[r²SCAN] ScPb2TaO6 (P4/mmm, #123), started as Pmmm: volumetric mass density = 9.065 g/cm3, mean NN distance = 2.145 Å, unit cell dimension a = 4.056 Å, c-axis length = 8.197 Å, closest interatomic contact involving lead = 2.713 Å
[GGA-PBEsol] Pb2CGe (Cm, #8): volumetric mass density = 8.733 g/cm3, mean NN distance = 2.421 Å, unit cell dimension a = 13.88 Å, cell length b = 3.621 Å, c-axis length = 11.47 Å, β (conventional cell) = 98.91 °
[GGA-PBE] rutile WO2 (P42/mnm): volumetric mass density = 10.55 g/cm3, mean NN distance = 1.984 Å, unit cell dimension a = 5.006 Å, c-axis length = 2.711 Å, W-site bond length averaged over the 6 nearest neighbours = 2.037 Å [expt.: WO2 (P21/c): density = 10.8 g/cm³]
[GGA-PBEsol] cesium fluoride (P63/mmc, #194): volumetric mass density = 3.966 g/cm3, mean NN distance = 2.871 Å, unit cell dimension a = 4.973 Å, c-axis length = 5.938 Å, closest interatomic contact involving cesium = 2.871 Å [expt.: CsF (Fm-3m): density = 4.64 g/cm³ (single crystal)]
[GGA-PBEsol] Cd2SSe (P-6m2): volumetric mass density = 6.519 g/cm3, mean NN distance = 2.761 Å, unit cell dimension a = 3.902 Å, c-axis length = 6.487 Å, Cd-site bond length averaged over the 6 nearest neighbours = 2.776 Å
[GGA-PBE] silver niobate (R3c, #161): volumetric mass density = 6.564 g/cm3, mean NN distance = 2.005 Å, unit cell dimension a = 5.576 Å, c-axis length = 14.03 Å, Ag-site bond length averaged over the 6 nearest neighbours = 2.590 Å [expt.: AgNbO3 (phase not stated): density = 6.8 g/cm³ (theoretical (X-ray) density)]
[GGA-PBE] AuNi (P4/mmm): volumetric mass density = 14.77 g/cm3, mean NN distance = 2.668 Å, unit cell dimension a = 2.907 Å, c-axis length = 3.402 Å, Ni-site bond length averaged over the 12 nearest neighbours = 2.748 Å
[PBE+D3(BJ)] ZrReS3Te (P3m1, #156): volumetric mass density = 6.668 g/cm3, mean NN distance = 2.531 Å, unit cell dimension a = 3.398 Å, c-axis length = 12.48 Å, Zr-site bond length averaged over the 6 nearest neighbours = 2.719 Å
[GGA-PBEsol] YAlN2 (P4/mmm, #123): volumetric mass density = 5.010 g/cm3, mean NN distance = 2.276 Å, unit cell dimension a = 3.237 Å, c-axis length = 4.551 Å, Y-site bond length averaged over the 6 nearest neighbours = 2.285 Å
[GGA-PBE] Sn3C2Ge (Pm): volumetric mass density = 6.149 g/cm3, mean NN distance = 2.287 Å, unit cell dimension a = 6.802 Å, cell length b = 3.812 Å, c-axis length = 9.433 Å, β (conventional cell) = 90.22 °
[GGA-PBEsol] TaNb2P3 (Amm2, #38): volumetric mass density = 8.184 g/cm3, mean NN distance = 2.521 Å, unit cell dimension a = 3.320 Å, cell length b = 3.287 Å, c-axis length = 17.09 Å, P-site bond length averaged over the 6 nearest neighbours = 2.522 Å
[GGA-PBE] B2 WMo (Pm-3m): volumetric mass density = 14.59 g/cm3, mean NN distance = 2.745 Å, unit cell dimension a = 3.169 Å, closest interatomic contact involving tungsten = 2.745 Å